Calculated properties

formula & space group & functional & energy of mixing from NbPSe and NbPS in the Immm structure [meV/atom] \\
\hline
orthorhombic ordered NbPSe0.5S0.5 & #44 & PET-MAD-S 1.6 (machine-learned potential) & 15.79 \\